First-principles data

At the PBEsol ΔSCF on HSE06 geometries level, a Si atom (bonded to 2 O at 1.64 to 1.65 Å and 2 Si at 2.32 to 2.35 Å; 0.6 Å from the defect's centre; 0.9 Å into the Si from the interface) at a regular Si-Si bond with added F (charge 0; spin moment 1 μB; 0.5 Å into the Si from the interface) in a stack of model 3 of the SiO2/Si(001) interface (remark: atoms' shifts narrowly missed their lab check; one small model of the interface; the passivant doesn't stay bonded at the defect; the named bond stays whole, and another breaks; the frozen core made Si's shifts 12% too large in test molecules) shows an initial-state part of the Si 2p shift (relative to the same atom without the defect) of 0.14 eV and a final-state (screening) part of the Si 2p shift (relative to the same atom without the defect) of -0.03 eV.